LuBi(BO3)2 [P21] by DFT (r2SCAN) => energy above competing phases 33 meV/atom
Ba2LuRuO6 [Fm-3m] by DFT (r2SCAN) => spin polarisation of a current along its best direction 0.0 %
KSb(BF4)F3 [Pmn21] by DFT (PBE) => magnetic moment 0.00 μB per atom
KInSe2 [R-3m] by DFT (r2SCAN) => formation energy -1.06 eV per atom
Hf2N2S [P-3m1] by DFT (PBE) => volume 14.4 Å³ per atom
BePdF6 [P-1] by r²SCAN+rVV10 => density 4.26 g/cm³, energy above competing phases 36 meV/atom
NaLi2As [Fm-3m] by DFT (r2SCAN) => volume 16.3 Å³ per atom
CsSi2BO6 [Cc] by hybrid DFT (HSE06) => calculated band gap 5.81 eV
K2CuGaCl6 [Fm-3m] by hybrid DFT (HSE06) => calculated least direct gap 1.12 eV
heterogenite-2H (cobalt oxyhydroxide) by DFT (PBE) => magnetic moment 0.00 μB per atom
lead fluorosilicate (PbSiF6) [R-3m] by DFT (PBE) => calculated band gap 5.66 eV
KSbO2 [C2/c] by DFT (r2SCAN) => electronic permittivity by r2SCAN 3.66
Ni3Cr2O8 [R-3m] by r²SCAN+U => volume 10.5 Å³ per atom
K3FeIF5 [P4/m] by r²SCAN+U => largest atomic moment 3.90 μB, magnetisation 0.00 T, lead of parallel spins over the best other order -108 meV per magnetic atom
K2MnI6 [P21/c] by r²SCAN+rVV10 => largest atomic moment 3.62 μB, magnetisation 0.10 T, lead of parallel spins over the best other order 3.6 meV per magnetic atom
TaI3Br [Pm] by r²SCAN+rVV10 => magnetic moment 0.00 μB per atom